Computed values

formula  system  functional  remark  log10 of the rate constant in s⁻¹ from the adsorbed state at 800 °C  log10 of the rate constant in s⁻¹ from the adsorbed state at 1000 °C
otherwise H-terminated Si(001)-(2×1)  reaction SiHCl3(g) → SiHCl2* + Cl* (dissociative adsorption) at neighbouring atoms of two dimers in one row (bare Si and bare Si), slab model with a 2.36 nm² lateral cell  transition-state theory on rev-vdW-DF2//r²SCAN+rVV10  r2SCAN+rVV10 missed its lab check on barriers  11.4  11.5